Computed values

Within HISS+SOC, Ge4Sb2Te5Se [Pm] (remark: doubtful: it includes the strain energy of another functional's geometry) is found to have an enthalpy of mixing ΔH_mix from the P21/m end members Ge₂SbSe₃ and Ge₂SbTe₃ of -1.097 meV/atom.